rhombohedral GeSb2SeTe3 [R3m]
functional: LDA
C33: 51.55 GPa
C44: 34.92 GPa
Poisson's ratio (Voigt–Reuss–Hill average): 0.236